DFT results

[MACE-MPA-0 (machine-learned potential)] MgZnO2 in Cm, (010) surface plane, 8.2 Å thick: surface energy γ = 1.14 J/m^2
[PBE] AlGaSb2 in P-4m2: ω_max(Γ) of the simulation cell = 315.7 cm⁻¹, enthalpy of mixing ΔH_mix from the F-43m end members GaSb and AlSb = 3.593 meV per atom
[PET-OMat-S (machine-learned potential)] Pt2SSe2Te in Pm, neutral Se-site vacancy (site 1 of 2), 24-atom supercell, elemental reference states (remark: doubtful: it includes the strain energy of another functional's geometry): defect formation enthalpy ΔH_f = 1.67 eV
[revTPSS] hexagonal nickel(II) sulfide: density of electronic states g(E) within roughly 0.4 eV on either side of the Fermi level = 0.709 states/eV per atom